First-principles data

At the rev-vdW-DF2 level, HfNb4N5 in I4/m shows a calculated bandgap of 0.00 eV.